When a Sb_{Si} center (site 5 of 5) in VMo₄Si₁₀ (I4/mmm) (5% Sb) is calculated with HSE12s, the density of states within about 0.4 eV of the Fermi energy is 0.134 states/eV per atom. We ran rVV10 on Zr₃TaS₈ (R3̄m) and found that its density of states within about 0.4 eV of the Fermi energy is 0.325 states/eV per atom, its Hill shear modulus is 20.24 GPa, its isotropic Young's modulus in the Voigt–Reuss–Hill (VRH) scheme is 52.18 GPa, its second-order elastic constant C11 is 134.7 GPa, its second-order elastic constant C12 is 29.56 GPa and its second-order elastic constant C13 is 14.21 GPa. When a neutral V_{S} center in LaCu₂Bi₂S₂O₄ (I4/mmm) (33-atom cell) is calculated with rVV10, the density of states within about 0.4 eV of the Fermi energy is 0.258 states/eV per atom. When an Au_{Pd} center in Fe₂RhPd (P4/mmm) (1 in 8) is calculated with GGA-PBEsol, the density of states within about 0.4 eV of the Fermi energy is 0.883 states/eV per atom, the net magnetic moment of the simulation cell (spin only) is 0.000 μB and the maximum local spin moment is 2.874 μB. When PtTe (R3̄m) is calculated with mBEEF, the density of states within about 0.4 eV of the Fermi energy is 0.435 states/eV per atom. When a neutral Sc vacancy (14-fold site) in Sc3RuPt2 (P4/mmm) (24-atom cell) is calculated with MS-B86bl (remark: doubtful), the density of states within about 0.4 eV of the Fermi energy is 0.365 states/eV per atom. When Pt₇Ni₅ (P2/m) is calculated with OFR2, the density of states within about 0.4 eV of the Fermi energy is 1.383 states/eV per atom, the spin polarization ratio near the Fermi energy is -38.98 % and the maximum local spin moment is 0.796 μB. When an As_{Si} center (next to 3 Ni and 6 Ta) in TaNiSi (P6̄2m) (11.1% As) is calculated with HSE, the density of states within about 0.4 eV of the Fermi energy is 0.453 states/eV per atom. We ran GGA-PBEsol on CuAl7 (P4/mmm) (remark: doubtful) and found that its density of states within about 0.4 eV of the Fermi energy is 0.356 states/eV per atom. When Mg substituting for V in paramontroseite VO2 (Pnma) (1 in 8) is calculated with GGA-PBEsol, the density of states within about 0.4 eV of the Fermi energy is 0.462 states/eV per atom, the spin polarization ratio near the Fermi energy is 67.03 %, the net magnetic moment of the simulation cell (spin only) is 5 μB and the maximum local spin moment is 0.846 μB. We ran BEEF-vdW on a neutral V_{N} center (site 1 of 2) in YHf₂N₃ (Immm) (30-atom cell) and found that its density of states within about 0.4 eV of the Fermi energy is 0.271 states/eV per atom. When a neutral Pd_{Zn} center in Ca₂Pd₃Zn (R3̄m) (24-atom cell) is calculated with LAK, the density of states within about 0.4 eV of the Fermi energy is 0.333 states/eV per atom.